Simulation summary

compound  symmetry  system  method  result
IrPd5  P-6m2, no. 187  -  r²SCAN  density of states within about 0.2 eV of the Fermi level 1.918 states/eV per atom
GeI2  P-3m1, no. 164  -  HSE12s  calculated smallest direct gap 2.590 eV
Cs2ScCl5  P4/mmm, no. 123  point defect I_Cl (6-fold site), on 1 of 20 sublattice sites  HSE  calculated widest gap near the Fermi level 4.793 eV; calculated gap between filled and empty levels 4.793 eV
TiPtAu  I4mm  (110) surface, 4.7 Å film  GGA-PBEsol  surface energy 1.6 J/m²